DFT results

rev-vdW-DF2 run on F* on Ir(100) finished: d_min(F–Ir), adsorbate F to surface Ir = 2.13 Å